Computed values

Crystal; Symmetry; Case; Method; Calculated energy gap [eV]; experimental value
ordered Mg0.5Zn0.5Se; P3m1; ε_biax = -1.5% in the (0001) plane, all other strains zero; HSE06@PBE; 2.77; -
B2 AgCd; -; pressurized to 6 GPa; PBE; 0.00; AgCd (Pm-3m) at ambient pressure: band gap 0 eV (metallic, no gap)
In2ScN3; P-3m1; -; PBEsol; 1.22; -
ordered AlP0.5Sb0.5; P-4m2; -; PBE+D3; 0.62; -